Calculated properties

Within r2SCAN+rVV10, C18H16N4O2S (P1) is found to have a NN H–N separation of 1.02 Å, a NN C–H separation of 1.08 Å, a NN C–O separation of 1.24 Å, a NN C–N separation of 1.33 Å, a closest C–C contact distance of 1.38 Å and a NN C–S separation of 1.72 Å. Within r2SCAN+U+rVV10, Li2MnI5 (Cm) is found to have a mh at 18° to [100] of 0.84 m_0, a mh* (∥ b) of 0.94 m_0 and an effective mass of holes at 18° to the ab-plane normal of 1.9 m_0. Within r2SCAN, the Mössbauer hyperfine parameters of 99Ru in La4RuIr (C2/c) is found to have an isomer shift (IS) at the Ru site relative to Ru metal of 0.23 mm/s, a Ru quadrupole interaction eQV_zz of 0.40 mm/s, an EFG tensor eigenvalue Vzz for Ru of 5.16 ×10²¹ V/m² and an EFG asymmetry (Ru) of 0.01. Y4CoSe2S (P2/m) was studied in r2SCAN, where its average atomic basin volume of yttrium from Bader analysis equals 16.2 Å³, its average atomic basin volume of cobalt from Bader analysis equals 29.7 Å³, its average atomic basin volume of selenium from Bader analysis equals 31.9 Å³ and its average atomic basin volume of sulfur from Bader analysis equals 28.0 Å³. BaCu3Al2 (Cmcm) was studied in r2SCAN, where its NN Cu–Al separation equals 2.52 Å and its NN Ba–Cu separation equals 3.25 Å. Within r2SCAN, La3Ag4Al2 (C2/m) is found to have a Re εr at 633 nm wavelength of -7.8 and an absorptive part ε2 of the complex permittivity for 633 nm light of 13. PbBiO2Br (Cmcm) was studied in r2SCAN, where its modulus of the bromine nuclear quadrupole coupling e²Qq/h equals 20.3 MHz and its highest zero-field quadrupole resonance frequency of the Br nuclei equals 10.2 MHz. Ca2Pd2Bi3 (C2/m) was studied in r2SCAN+rVV10, where its reflectance at 450 nm equals 47 %, its reflectance at 550 nm equals 54 %, its reflectance at 633 nm equals 57 % and its reflectance at 650 nm equals 57 %.